Al$_{2}$S$_{2}$Se monolayer, α-In$_{2}$Se$_{3}$ structure, sulfur-aluminum-sulfur-aluminum-selenium from the bottom (whole-cell coherent switching with frozen lattice, polar form: 4-fold metal down) was studied in r2SCAN+rVV10 (remark: not checked against measurements), where its switching barrier (from the polar form) equals 217.13 meV per 5-atom cell and its switching barrier (back from the reversed form) equals 158.49 meV per 5-atom cell.